First-principles data

Cu4 Ga3 Si1 Y2 (space group #115) by r²SCAN -> mean atoms-in-molecules (AIM) basin volume for Y 15.7 Å³, mean atoms-in-molecules (AIM) basin volume for Cu 16.0 Å³, mean atoms-in-molecules (AIM) basin volume for Ga 17.2 Å³, mean atoms-in-molecules (AIM) basin volume for Si 17.9 Å³
Pd5 Se8 Te1 (space group #8) by r²SCAN -> mean atoms-in-molecules (AIM) basin volume for Pd 16.0 Å³, mean atoms-in-molecules (AIM) basin volume for Te 36.1 Å³, mean atoms-in-molecules (AIM) basin volume for Se 23.9 Å³
V6MnAl (space group Amm2) by r²SCAN -> mean atoms-in-molecules (AIM) basin volume for V 12.7 Å³, mean atoms-in-molecules (AIM) basin volume for Mn 15.7 Å³, mean atoms-in-molecules (AIM) basin volume for Al 14.0 Å³
Y5ScIn6 (space group Immm) by r²SCAN -> mean atoms-in-molecules (AIM) basin volume for Y 18.5 Å³, mean atoms-in-molecules (AIM) basin volume for Sc 14.3 Å³, mean atoms-in-molecules (AIM) basin volume for In 33.8 Å³